DFT results

* α-cristobalite SiO₂(101) with 4.9 Q³ silanols/nm², C atom (in C4H12NO3Si; bonded to 2 H, N and C; one of 2 alike) of the adsorbed product of the step O-SiH2(NEt2)* + O3 → O-SiH(NEt2)(OOOH)* (earlier: SiH2(NEt2)2 binds at O-H and loses NEt2 as HNEt2), 0.61 nm⁻² coverage: r2SCAN ΔSCF on r2SCAN+rVV10 geometries (remark: its lab check passed, but had no case like this; the product may have lower forms) C 1s BE (vs. E_vac of the adsorbate-free surface, one-point calibration to experiment) 291.15 eV